The (100) surface of LaIr2Ge2 (P4/nmm) (6.4 Å film) was studied in DFT (PBEsol), where its vacuum work function equals 3.98 eV. Within DFT (r2SCAN), Cd<sub>Au</sub> (site 1 of 3) in La<sub>2</sub>Au<sub>4</sub>Ga<sub>3</sub>Si (C222, orthorhombic) (sublattice concentration 1/12) is found to have a D(E) averaged from about 0.4 eV below to about 0.4 eV above E<sub>F</sub> of 0.447 states/eV per atom. Within DFT (PBEsol), Pd<sub>W</sub> in WRh<sub>3</sub> (P6<sub>3</sub>/mmc, hexagonal) (sublattice concentration 1/6) is found to have a substitutional energy of 1.54 eV. Within DFT (PBEsol), neutral Al<sub>In</sub> in ordered ZnIn<sub>1.5</sub>Al<sub>0.5</sub>O<sub>4</sub> (R-3m, rhombohedral) (28-site supercell, all Δμ = 0 relative to the elemental phases) is found to have a defect formation energy of -3.53 eV. As measured, undoped Li2O (Fm-3m) has a band gap of 8.0 eV (single crystal). As substituting for O in Li2O (Fm-3m) (1 in 16) was studied in DFT (PBEsol), where its computed widest DOS gap near the Fermi level E<sub>F</sub> equals 2.818 eV and its computed energy gap between occupied and unoccupied states equals 0.000 eV. Within AM05, the (001) surface of Fe<sub>3</sub>N<sub>2</sub> (Pnma, orthorhombic) (22.0 Å thick) (remark: doubtful: it includes the strain energy of another functional's geometry) is found to have a surface formation energy of 2.32 J m-2. Within DFT (LDA), the (110) surface of Sc5Ni4Zn (P4/mmm) (8.9 Å film) is found to have a D(E) averaged from about 0.2 eV below to about 0.2 eV above E<sub>F</sub> of 0.790 states/eV per atom. Within MACE-MPA-0 (machine-learned potential), Li<sub>Cu</sub> in Rh<sub>3</sub>Cu (I4/mmm, tetragonal) (sublattice concentration 1/8) is found to have a substitutional energy of -0.46 eV.